Calculated properties

| formula | case | theory | remark | F–Zr(surf) bond length [Å] | vertical offset Δz from the highest non-H atom of the pre-adsorption surface [Å] |
|---|---|---|---|---|---|
| bare (-111) surface of monoclinic ZrO2 | F atom (bonded to Zr of the surface; one of 2 alike) of reacted NF3 (split into NO (with O from the slab, with no bond to the surface) and 3 × F (on Zr)), 0.75 nm⁻² coverage | r2SCAN+rVV10 | other products may be lower | 2.07 | 0.7 |